compound  space group  functional  birefringence Δn  refractive index
Na₂TiWO₆  R3  HSE06, of the electrons alone, at long wavelengths  0.363  1.897